Simulation summary

gas-phase dissociation W(CO)4(NCMe) → W(CO)4 + MeCN, NCMe: acetonitrile
functional: ωB97M-V//ωB97X-D3(BJ)
remark: not checked against measurements
BDE(0 K): 1.55 eV

the gas-phase dissociation WSCl3 → WSCl2 + Cl
functional: CCSD(T)//ωB97X-D3(BJ)
remark: not checked against measurements; some of this molecule's thresholds have a large triples correction; a ground state's spin is unsure
BDE(0 K): 3.76 eV

the gas-phase dissociation GeMe(CF3) → GeMe + CF3
functional: PBE0-D3(BJ)//ωB97X-D3(BJ)
remark: not checked against measurements
BDE(0 K): 2.65 eV

gas-phase dissociation NiH(acac) → NiH + acac, acac: acetylacetonato
functional: r²SCAN-D4//ωB97X-D3(BJ)
remark: not checked against measurements
BDE(0 K): 3.85 eV

the gas-phase dissociation ZnMeEt → ZnEt + CH3
functional: r²SCAN-D4//ωB97X-D3(BJ)
remark: not checked against measurements
BDE(0 K): 2.86 eV

gas-phase dissociation n-C3F7I → CF3CF2CFI + F, parent molecule: heptafluoro-1-iodopropane
functional: B2GP-PLYP-D3(BJ)//ωB97X-D3(BJ)
remark: not checked against measurements
BDE(0 K): 4.70 eV

vapor-phase elimination of atomic F from MoOF to give MoO
functional: CCSD(T)//ωB97X-D3(BJ)
remark: not checked against measurements; some of this molecule's thresholds have a large triples correction
BDE(0 K): 6.05 eV

dissociation of gaseous TeCl(SH) into TeCl and SH
functional: CCSD(T)//ωB97X-D3(BJ)
remark: not checked against measurements
BDE(0 K): 2.18 eV